Calculated properties

r2SCAN + T-matrix and Boltzmann transport run on 4H-SiC, substitutional zirconium on the silicon site (Zr_Si), 4H structure, quasi-cubic Si site, q = 0, isotropic average (remark: this method missed its lab check; rough, as it's largely extrapolated to long waves) finished: lattice thermal conductivity at 300 K for a defect concentration of 1 × 10²¹ cm⁻³ = 61.5 W m-1 K-1
HSE06 (partly with r2SCAN force constants) + T-matrix and Boltzmann transport run on α-Al₂O₃, substitutional molybdenum on the aluminum site (Mo_Al), defects of charge +3, no scattering by free electrons or holes, mean over crystal directions (remark: the same calculation in r2SCAN missed its lab check on dopants that give free carriers; the defect's scattering is probably a little low; may not be converged in the phonon mesh) finished: 300 K lattice thermal conductivity at a defect density of 1E17 cm-3 = 37.3 W m-1 K-1, kL (300 K, defect conc. 1e18 cm⁻³) = 37.1 W m-1 K-1, phonon contribution to the thermal conductivity at 300 K with 1 × 10¹⁹ defects per cm³ = 34.9 W m-1 K-1, phononic thermal conductivity at 300 K with 1 × 10²⁰ defects per cubic centimeter = 25.0 W m-1 K-1, lattice thermal conductivity at 300 K for a defect concentration of 1 × 10²¹ cm⁻³ = 11.7 W m-1 K-1
PBEsol (partly with r2SCAN force constants) + T-matrix and Boltzmann transport run on beta-Ga₂O₃ (C2/m), substitutional cobalt on the gallium site (Co_Ga), neutral defect on the octahedrally coordinated Ga site, orientation-averaged (remark: the same calculation in r2SCAN missed its lab check) finished: 300 K lattice thermal conductivity at a defect density of 1E17 cm-3 = 17.0 W m-1 K-1, kL (300 K, defect conc. 1e18 cm⁻³) = 17.0 W m-1 K-1, phonon contribution to the thermal conductivity at 300 K with 1 × 10¹⁹ defects per cm³ = 16.9 W m-1 K-1, phononic thermal conductivity at 300 K with 1 × 10²⁰ defects per cubic centimeter = 16.2 W m-1 K-1, lattice thermal conductivity at 300 K for a defect concentration of 1 × 10²¹ cm⁻³ = 12.8 W m-1 K-1
r2SCAN + T-matrix and Boltzmann transport run on cubic C (Fd3̄m), lithium substitutional (Li_C), q = +1, spin moment 2 μB, Li relaxed off-site, defect density 1e20 cm⁻³, without phonon-carrier scattering (remark: this method missed its lab check on dopants that give free carriers; leaves out scattering by the defect's spin or reorientation; rough, as an atom is too loosely held to be harmonic) finished: lattice thermal conductivity κL at 300 K in the mass-only approximation for defect scattering = 2000 W m-1 K-1, κL (300 K, defect IFC perturbation only) = 627 W m-1 K-1